Within DFT (PBE), a (110)-oriented surface of TaOs2Al intermetallic (space group Fm-3m) (film 4.4 angstroms in thickness) is found to have a vacuum work function of 4.63 eV.
A (100)-oriented surface of RuNi intermetallic (space group C2/m) (film 8.3 angstroms in thickness) was studied in DFT-LDA, where its vacuum work function equals 5.37 eV.
A film, in (001) orientation, of MgAg2 intermetallic (approximately 10 Å in thickness, {0001}-oriented with respect to the parent hexagonal axes) was studied in PBE+D3, where its vacuum work function equals 4.15 eV.
The (010) surface of SrPb (space group Cmcm) (6.1 Å film) was studied in DFT (PBEsol), where its vacuum work function equals 2.32 eV.
Within rev-vdW-DF2, a film, in (10-10) orientation, of ZrN (zirconium nitride) (slab thickness of about 8 Å) is found to have a vacuum work function of 3.51 eV.
Within DFT (PBEsol), an A15 Ta(001) slab (film 5.9 angstroms in thickness) is found to have a vacuum work function of 3.67 eV. In experiments on Ta (Im-3m), the work function is 4.15 eV (single crystal, (001) face).
The (10-10) surface of CoAu3Cu2Sn6 (space group P-3m1) (10.8 Å film) was studied in DFT (PBEsol), where its vacuum work function equals 4.33 eV.
a rock salt TiN(110) slab (film 8.9 angstroms in thickness) was studied in DFT (PBEsol), where its vacuum work function equals 3.13 eV. In the lab, TiN (Fm-3m) shows a work function of 4.6 eV.
Within DFT (PBEsol), a film, in (101) orientation, of BaMn2P2 (barium manganese phosphide) (t ≈ 11 Å, outermost P atoms replaced with As) is found to have a vacuum work function of 4.08 eV.
Within r2SCAN meta-GGA, a film, in (11-20) orientation, of NiAl intermetallic (parent-cubic {110} orientation, with a thickness of about 8 Å) is found to have a vacuum work function of 4.33 eV.
a hexagonal TiB2(11-20) slab (film 9.1 angstroms in thickness) was studied in DFT (PBE), where its vacuum work function equals 4.61 eV. In the lab, TiB2 (P6/mmm) shows a work function of 3.95 eV (probably effective work function, thermionic emission).
A freestanding sheet of PbSnSe2Te (space group R3m) (thickness 1 layer) was studied in DFT-LDA (remark: doubtful), where its vacuum work function equals 4.99 eV.